r²SCAN+rVV10 gives monoclinic La3SbTe2 in C2/c, monoclinic a V/N of 34 Å³/atom.

r²SCAN+rVV10 gives zincalstibite (Zn2AlSb(OH)12) a V/N of 9 Å³/atom.

r²SCAN+rVV10 gives LaPtCl in R-3m a V/N of 27 Å³/atom.

r2SCAN gives monoclinic Li2ZrSe3 in C2/m, monoclinic a V/N of 21 Å³/atom.